First-principles data

Task: estimate the PET-OMat-S (machine-learned potential) result for Si3Ge8C in Pm.
Answer: softest optical mode frequency at q = 0 (negative if unstable) 52.99 1/cm

Q: What does DFT-r2SCAN give for the zirconium platinum silicide ZrPtSi in F-43m (at the lattice parameters of TiPtSi)?
A: The softest optical mode frequency at q = 0 (negative if unstable) is 261.1 1/cm.

Task: estimate the EAM (force field) result for W4Ag intermetallic in I4/m.
Answer: softest optical mode frequency at q = 0 (negative if unstable) 121.8 1/cm

Q: What does DFT-PBE give for Sb3As in R-3m ((0001)-plane biaxial strain: +3%)?
A: The softest optical mode frequency at q = 0 (negative if unstable) is 39.14 1/cm.

Task: estimate the DFT-PBE result for the cobalt zirconium phosphide CoZrP2 in P4/nmm.
Answer: softest optical mode frequency at q = 0 (negative if unstable) 96.40 1/cm

Task: estimate the SevenNet-l3i5 (machine-learned potential) result for the lanthanum lead niobium oxide LaPb2NbO6 in P4/mmm.
Answer: softest optical mode frequency at q = 0 (negative if unstable) -346.6 1/cm

Q: What does DFT-PBEsol give for ordered Ta0.5Nb0.5P in Pc ((001)-plane biaxial strain: +2%)?
A: The softest optical mode frequency at q = 0 (negative if unstable) is 130.5 1/cm.

Task: estimate the PET-OMat-S (machine-learned potential) result for the tin nitride Sn3N4 in I-43d.
Answer: softest optical mode frequency at q = 0 (negative if unstable) 79.65 1/cm

Task: estimate the PBEsol+D3(BJ) result for an atomically thin sheet of MgH2O2.
Answer: softest optical mode frequency at q = 0 (negative if unstable) 278.7 1/cm

Q: What does DFT-r2SCAN give for L10 TiGa in P4/mmm?
A: The softest optical mode frequency at q = 0 (negative if unstable) is 199.8 1/cm.

Q: What does DFT-PBE give for wurtzite ZnS in P6_3mc?
A: The softest optical mode frequency at q = 0 (negative if unstable) is 70.21 1/cm.

Task: estimate the DFT-PBEsol result for the titanium sulfide TiS in P6_3/mmc (under uniaxial strain of +3% in the [11-20] direction, other dimensions fixed).
Answer: softest optical mode frequency at q = 0 (negative if unstable) 240.9 1/cm

Q: What does SevenNet-l3i5 (machine-learned potential) give for the niobium platinum nickel silicide Nb2PtNiSi2 in P2_1/m?
A: The softest optical mode frequency at q = 0 (negative if unstable) is 74.09 1/cm.

Task: estimate the PET-OMat-S (machine-learned potential) result for the zirconium silver copper silicide Zr2AgCuSi4 in P-4m2.
Answer: softest optical mode frequency at q = 0 (negative if unstable) 104.1 1/cm

Q: What does PET-MAD-S 1.6 (machine-learned potential) give for the iridium bismuth sulfide IrBiS in Pmn2_1?
A: The softest optical mode frequency at q = 0 (negative if unstable) is 83.59 1/cm.

Task: estimate the PET-OMat-S (machine-learned potential) result for the copper manganese aluminum selenide CuMn4AlSe8 in F-43m.
Answer: softest optical mode frequency at q = 0 (negative if unstable) 73.28 1/cm